DFT results

Within r2SCAN+rVV10, Sc-doped tetragonal (P42/nmc) HfO₂ with Sc on 6.25% of cation sites and compensating vacancies on 1.56% of O sites (coherent with the (111) plane of the polar phase at 0% biaxial strain, in its own most stable orientation, one SQS supercell (Hf₃₀Sc₂O₆₃)) (remark: the tetragonal cell is distorted, and is tetragonal only on average) is found to have an average Born effective charge of Sc of 3.87 e, an average Born effective charge of Hf of 5.19 e and an average Born effective charge of O of -2.59 e. monoclinic (P21/c) Hf0.5Zr0.5O2 with Sc on 12.5% of the cation sites and compensating vacancies on 3.12% of the O sites (clamped to the polar phase's (001) plane at -2% biaxial strain, in its own lowest orientation, one quasi-random Hf14Zr14Sc4O62 cell) was studied in r2SCAN+rVV10, where its average Born effective charge of Sc equals 3.90 e, its average Born effective charge of Hf equals 5.13 e, its average Born effective charge of Zr equals 5.19 e and its average Born effective charge of O equals -2.58 e. tetragonal (P42/nmc) ZrO2 with Sc on 6.25% of the cation sites and compensating vacancies on 1.56% of the O sites (clamped to the polar phase's (001) plane at 0% biaxial strain, in its own lowest orientation, one quasi-random Zr30Sc2O63 cell) was studied in r2SCAN+rVV10, where its average Born effective charge of Sc equals 3.97 e, its average Born effective charge of Zr equals 5.40 e and its average Born effective charge of O equals -2.70 e. Sc,W-codoped polar orthorhombic HfO₂ (Pca2₁) with 6.25% Sc and 3.12% W on the cation sites (fully relaxed Hf₂₉Sc₂WO₆₄ supercell, one special quasi-random structure) was studied in r2SCAN+rVV10, where its average Born effective charge of Sc equals 4.04 e, its average Born effective charge of Hf equals 5.22 e, its average Born effective charge of W equals 6.65 e and its average Born effective charge of O equals -2.60 e. polar o-ZrO₂ co-doped with cation-site Sc (3.12%) and anion-site Cl (1.56%) (fully relaxed Zr₃₁ScO₆₃Cl supercell, one special quasi-random structure) was studied in r2SCAN+rVV10, where its average Born effective charge of Sc equals 3.85 e, its average Born effective charge of Zr equals 5.37 e, its average Born effective charge of O equals -2.69 e and its average Born effective charge of Cl equals -1.15 e. Within r2SCAN+rVV10, polar orthorhombic (Pca21) Hf₀.₇₅Zr₀.₂₅O₂ with Sc on 6.25% of the cation sites and compensating vacancies on 1.56% of the O sites (fully relaxed Hf₂₃Zr₇Sc₂O₆₃ supercell, one special quasi-random structure) is found to have an average Born effective charge of Sc of 3.91 e, an average Born effective charge of Hf of 5.19 e, an average Born effective charge of Zr of 5.30 e and an average Born effective charge of O of -2.61 e. Sc-doped wurtzite GaN with Sc on 58.3% of cation sites (fully relaxed Sc₂₈Ga₂₀N₄₈ supercell, one special quasi-random structure) was studied in r2SCAN+rVV10, where its (Z*_11 + Z*_22)/2 of Sc, mean, with axis 3 along c equals 3.09 e, its average Born effective charge of Sc, ∥ c equals 3.43 e, its (Z*_11 + Z*_22)/2 of Ga, mean, with axis 3 along c equals 2.82 e, its average Born effective charge of Ga, ∥ c equals 2.94 e, its (Z*_11 + Z*_22)/2 of N, mean, with axis 3 along c equals -2.98 e and its average Born effective charge of N, ∥ c equals -3.22 e. Within r2SCAN+rVV10, Sc-doped tetragonal (P42/nmc) Hf₀.₅Zr₀.₅O₂ with Sc on 6.25% of cation sites and compensating vacancies on 1.56% of O sites (coherent with the (111) plane of the polar phase at -2% biaxial strain, in its own most stable orientation, one SQS supercell (Hf₁₅Zr₁₅Sc₂O₆₃)) (remark: the tetragonal cell is distorted, and is tetragonal only on average) is found to have an average Born effective charge of Sc of 3.93 e, an average Born effective charge of Hf of 5.21 e, an average Born effective charge of Zr of 5.32 e and an average Born effective charge of O of -2.63 e. polar orthorhombic (Pca21) Hf₀.₅Zr₀.₅O₂ with Sc on 6.25% of the cation sites and compensating vacancies on 1.56% of the O sites (fully relaxed Hf₁₅Zr₁₅Sc₂O₆₃ supercell, one special quasi-random structure) was studied in r2SCAN+rVV10, where its average Born effective charge of Sc equals 3.92 e, its average Born effective charge of Hf equals 5.21 e, its average Born effective charge of Zr equals 5.30 e and its average Born effective charge of O equals -2.63 e. ZrO₂:Sc,Ta (6.25 and 6.25 cat%, respectively) in the monoclinic P21/c phase (fully relaxed Zr₂₈Sc₂Ta₂O₆₄ supercell, one special quasi-random structure) was studied in r2SCAN+rVV10, where its average Born effective charge of Sc equals 4.03 e, its average Born effective charge of Zr equals 5.31 e, its average Born effective charge of Ta equals 6.32 e and its average Born effective charge of O equals -2.65 e.